Computed values

Within PET-OMat-S (machine-learned potential), the (110) facet of FeMnAs (space group F-43m, cubic) (t_film = 3.8 Å) is found to have a surface energy σ of 1.52 J m⁻².